First-principles data

We ran DFT-PBEsol on layered hexagonal (held flat) Zn0.67Mg0.33O with Ge on 4.17% of the cation sites and compensating vacancies on 4.17% of the cation sites (stress-free, one quasi-random Zn28Mg16Ge2O48 cell) (remark: not checked against measurements) and found that its energy above the wurtzite phase is 22.9 meV per formula unit.

We ran HSE06 on r2SCAN+rVV10 geometries on layered hexagonal (held flat) Zn0.67Mg0.33O with Se on 4.17% of the anion sites (stress-free, one quasi-random Zn32Mg16O46Se2 cell) (remark: not checked against measurements) and found that its energy above the wurtzite phase is 98.8 meV per formula unit.

We ran r2SCAN+rVV10 on rock-salt GaN co-doped with 16.7 at.% Ca and 8.33 at.% Nb (cation basis) (cell and ions relaxed to zero stress, single Ga$_{36}$Ca$_8$Nb$_4$N$_{48}$ SQS cell) (remark: this method missed its lab check) and found that its energy above the wurtzite phase is 467.3 meV per formula unit.

When rock-salt GaN co-doped with 8.33 at.% Li and 8.33 at.% Ta (cation basis) (cell and ions relaxed to zero stress, single Ga$_{40}$Li$_4$Ta$_4$N$_{48}$ SQS cell) is calculated with r2SCAN+rVV10 (remark: this method missed its lab check), the energy above the wurtzite phase is 534.2 meV per formula unit.

When zinc blende AlN co-doped with 25% Mg and 25% Hf on the cation sites (cell and ions relaxed to zero stress, single Al$_{24}$Mg$_{12}$Hf$_{12}$N$_{48}$ SQS cell) is calculated with DFT-PBEsol (remark: not checked against measurements), the energy above the wurtzite phase is 38.8 meV per formula unit.

We ran DFT-r2SCAN on layered hexagonal (held flat) AlN with Ca on 25% of the cation sites and Sn on 25% of the cation sites (stress-free, one quasi-random Al24Ca12Sn12N48 cell) (remark: not checked against measurements) and found that its energy above the wurtzite phase is 215.7 meV per formula unit.

When zinc blende AlN co-doped with 16.7% Be and 16.7% Zr on the cation sites (cell and ions relaxed to zero stress, single Al$_{32}$Be$_8$Zr$_8$N$_{48}$ SQS cell) is calculated with r2SCAN+rVV10 (remark: not checked against measurements; sensitive to the k-mesh or electronic state), the energy above the wurtzite phase is 61.8 meV per formula unit.

When zinc blende ZnO co-doped with 8.33% Na and 8.33% Al on the cation sites (cell and ions relaxed to zero stress, single Zn$_{40}$Na$_4$Al$_4$O$_{48}$ SQS cell) is calculated with r2SCAN+rVV10 (remark: not checked against measurements), the energy above the wurtzite phase is 0.0 meV per formula unit.